DFT results

1. copper(III) oxide (Cu₂O₃) in Fdd2: MACE-MPA-0+D3(BJ) (machine-learned potential) enthalpy of formation -0.5 eV per atom